First-principles data

Calculations on L12 CuNi₃ (pressure: 2 GPa) with EAM (force field) yield a lowest q = 0 optical phonon frequency ν_opt (minus sign if imaginary) of 207.2 cm^-1.